Calculated properties

| Formula | Symmetry | Case | Functional | Result |
|---|---|---|---|---|
| zirconium ruthenium aluminum carbide (Zr4RuAlC2) | No. 187 | (11-20)-oriented surface, 6.5 Å film | DFT-LDA | calculated energy band gap 0.00 eV |
| TiMo3C2N2 | P-6m2 | neutral Mo vacancy (next to 3 C and 3 N), 32-atom cell | DFT (PBEsol) | density of states N(E) averaged over approximately EF ± 0.4 eV 0.467 states/eV per atom |
| NiSb2 (nickel diantimonide) | No. 205 | (001)-oriented surface, 12.4 Å film | BEEF-vdW | calculated energy band gap 0.00 eV |
| aluminum bismuth sulfide (AlBiS2) | No. 13 | (010)-oriented surface, 10.5 Å film | r²SCAN+SOC | electron work function 5.25 eV |